rhombohedral Bi2Te3 in R-3m, S on Te's site, on the 6c site with 3 Bi + 2 Te neighbours at a mean 3.36 Å; r2SCAN+rVV10 with HSE06 band edges (remark: this method missed its lab check); only thermodynamically stable charge state: 0.00 e
diamond cubic silicon, substitutional B impurity neighboring a substitutional Pt impurity, most favourable atomic arrangement for each defect charge; HSE06 hybrid DFT; CTL (+1/0) referenced to the valence band edge, cell volume changed hydrostatically by -1.5%: 0.274 eV; CTL (+1/0) referenced to the valence band edge, cell volume changed hydrostatically by +1.5%: 0.300 eV; E<sub>v</sub>-referenced +1/0 charge-state transition energy at -2% biaxial strain in the (001) plane, most favourable orientation: 0.110 eV; E<sub>v</sub>-referenced +1/0 charge-state transition energy at +2% biaxial strain in the (001) plane, most favourable orientation: 0.107 eV; (+1/0) charge transition level above the VBM at -1% strain under uniaxial stress along [110], most favorable defect orientation: 0.182 eV; (+1/0) charge transition level above the VBM at +1% strain under uniaxial stress along [110], most favorable defect orientation: 0.221 eV
clean c-TaN(100) with a distorted structure, surface N atom (bonded to 4 Ta, and to Si of the adsorbate; 0.3 Å above the adsorbate-free surface's top heavy atom) beside intact adsorbed SiH2Cl2, areal coverage of 0.65 per square nanometer; r2SCAN on r2SCAN+rVV10 geometries (remark: the thin slab distorts; the surface is metastable, as it has a lower form; at best metastable, as a reacted form is lower); N Bader charge (ground state): -1.90 e; N Bader charge (core-hole state, incl. hole charge): -1.56 e
amorphous In-Ga-Zn oxide (In:Ga:Zn = 2:3:1), Ga atom (neighbours O at 1.86, 1.89, 1.93 and 2.17 Å; H at 1.65 Å; nearest metal Ga at 3.16 Å; 1.65 Å from the defect) at an O vacancy holding one H (charge 0; as H on metal; the missing O was bonded to 2 In and 2 Ga; nearest metals Ga at 2.0 Å, Ga at 2.0 Å, In at 2.5 Å, In at 2.5 Å and In at 3.5 Å); LAK on r2SCAN geometries (remark: not checked against measurements; a learned potential made the glass; the isotropic part lacks core polarization; this form is never the stable one in HSE06); isotropic component of the ⁶⁹Ga hyperfine coupling tensor: 290 MHz; principal value of A(⁶⁹Ga) with the smallest magnitude: 276 MHz; principal ⁶⁹Ga hyperfine coupling constant of intermediate magnitude: 277 MHz; gallium-69 principal hyperfine parameter A of largest magnitude: 318 MHz
the reaction HCHO* → CH2* + O* on Mo(110) precovered with 10.7 O per nm², 1.12 nm² cell; RPBE//rev-vdW-DF2 (remark: the layer has a lower arrangement that the search missed; any barrier to entering the layer is left out); transition-state energy referenced to the vapour-phase reactant: -0.16 eV
hydroxylated (101) face of α-cristobalite (SiO<sub>2</sub>) bearing 4.9 Q³ silanols per nm², etch step (*CH2)SiF3 + HF(g) + H2O(g) → *CH3 + H2O(g) + SiF4(g) (HF breaking the last Si-C back bond, with H2O as the proton's relay), 1.63 nm² supercell; RPBE//r2SCAN+rVV10 (remark: r2SCAN+rVV10 missed its lab check on barriers); E(TS) − E(adsorbed reactants): 2.10 eV; transition-state energy relative to the separated reactants: 1.20 eV; backward activation energy E<sub>a</sub>,b (adsorbed products as reference): 2.43 eV
CoSi<sub>2</sub> (cobalt disilicide) in #225, Hf on the Co site, element-rich limits at μ<sub>i</sub> = μ<sub>i</sub>(pure element) or where a vacancy formation energy reaches zero, other compounds neglected; r2SCAN meta-GGA (remark: not checked against measurements); solution energy of Hf under Co-rich conditions, relative to bulk Hf: 3.01 eV; solution energy of Hf under Si-rich conditions, relative to bulk Hf: 1.78 eV
interstitial metal atom, Ti, in a-SiN:H with hydrogen concentration of 20 at.%, most stable site in each amorphous cell, cell-averaged; r2SCAN+rVV10 on r2SCAN geometries (remark: not checked against measurements; the glass is a bond-switching model); triple donor level (2+/3+) above E<sub>v</sub>: 0.47 eV; double donor level (+/2+) above E<sub>v</sub>: 0.83 eV; donor level (0/+) above E<sub>v</sub>: 2.12 eV
ferroelectric orthorhombic hafnia, Ta on the Hf site neighboring Y on the Hf site, charge -1, spin 1/2, about C1 symmetry, nucleus: Ta with 7 O at 1.95 to 2.29 Å, part of the defect and with the most spin; DD-PBE0 on HSE06 geometries (remark: the electron may be partly the host's own); local spin population from Voronoi analysis: 0.701 electrons
α-aluminum oxide in #167, C on the O site neighboring a vacant O site, spin state with total moment 0 μB for defect charge +2 and 1 μB for defect charge +1, metastable form of the defect at charge +1; r2SCAN meta-GGA (remark: it has rearranged away from the named sites; a lower electronic state was found; such energies were too low in their lab check); vertical photoluminescence energy for electron capture at charge +2: 1.71 eV; E<sub>abs</sub> for electron photoemission to the conduction band from q = +1 (vertical): 6.74 eV; E<sub>em</sub>^vert (h⁺ capture, initial q = +1): 0.41 eV; vertical optical transition energy for hole ionization at q = +2: 5.44 eV
Pt on Si's site near the interface of SiO2 on Si0.75Ge0.25(001) strained to Si, 3.4 Å deep in Si<sub>0.75</sub>Ge<sub>0.25</sub>, measured from interface 1; HSE06 hybrid DFT (remark: one site in one model; one charge is only metastable); (+1/0) charge transition level above the VBM of Si<sub>0.75</sub>Ge<sub>0.25</sub>: -0.23 eV; (-1/-2) charge transition level above the VBM of Si<sub>0.75</sub>Ge<sub>0.25</sub>: 1.01 eV
reaction Co(EtCp)2* + H* → Co(EtCp)* + EtCpH* on Co(0001), EtCpH: 1-ethylcyclopentadiene; r2SCAN+rVV10//rev-vdW-DF2 (remark: this method puts whole depositions too far uphill); energy of reaction with all species adsorbed separately: -0.83 eV
polar orthorhombic (Pca21) Hf0.5Zr0.5O2 with uncompensated vacancies on 1.56% of the O sites, (111) film at +2% biaxial strain, one quasi-random Hf16Zr16O63 cell, uniform polarization reversal with the polar and spacer layers swapping roles; DFT-LDA (remark: not checked against measurements); energy of the polarization-reversed state with respect to the starting state, for a fixed dopant arrangement: 2.6 meV per formula unit; ferroelectric polarization P<sub>s</sub> along c, half of the total reversal 2P_s: 52.4 μC cm⁻²
the reaction SiH3CH3* → SiH2CH3* + H* on Si-terminated NiSi2(111) precovered with 9.5 Cl per nm², 1.15 nm² cell; rev-vdW-DF2 (remark: the surface itself rearranges; the layer rearranges into a higher form than its reference, and a lower one may exist); transition-state Si–H bond length for the bond being broken: 2.04 Å; ν‡ (magnitude of the imaginary frequency, fixed slab): 985 cm^-1; q<sub>Bader</sub>(ads) at the TS: -0.10 e; ΔZPE‡ (forward): -0.06 eV
amorphous InGaZnO_x (In/Ga/Zn molar ratio 2/1/1), O atom (bonded to 1 In, 1 Ga and 2 Zn; 3.90 Å from the defect) at interstitial H (charge -1; as a hydroxyl; nearest metals Zn at 2.6 Å, Ga at 2.7 Å, In at 2.7 Å, In at 2.7 Å and Zn at 3.1 Å); HSE06 on r2SCAN geometries (remark: such values missed their lab check; a learned potential made the glass; it may ionize in a larger cell; metals trap two of the electrons, and in HSE06 such forms are almost never as stable as charge +1; the sign means little, as η is near 1); ¹⁷O C_Q: 3.52 MHz
the reaction Ni(acac)2(g) + CH3CH(CH3)OH(g) → Ni(s) + 2 Hacac(g) + CH3C(CH3)O(g), Hacac: acetylacetone (enol), acac: acetylacetonate; CCSD(T) with measured sublimation enthalpies; enthalpy change of the reaction at 298 K: 0.49 eV